DFT results

hexagonal tantalum disilicide (TaSi2) in #180, point defect C_i | r2SCAN + defect scattering theory (remark: not checked against measurements) | Tr(Δρ0)/(3c) (c → 0) 51.6 μΩ cm per at.% | a-axis residual resistivity per atomic percent in the dilute limit 57.4 μΩ cm per at.% | Δρ0,c per at.% in the dilute limit 40.0 μΩ cm per at.%
orthorhombic dinickel silicide (Ni2Si) in #62, point defect Ge_Ni, Wyckoff 4c site of Ni, shortest interatomic distance 2.32 Å (to Si) | r2SCAN + defect scattering theory (remark: not checked against measurements) | Tr(Δρ0)/(3c) (c → 0) 20.5 μΩ cm per at.% | a-axis residual resistivity per atomic percent in the dilute limit 20.2 μΩ cm per at.% | b-axis residual resistivity per atomic percent in the dilute limit 18.1 μΩ cm per at.% | Δρ0,c per at.% in the dilute limit 23.2 μΩ cm per at.%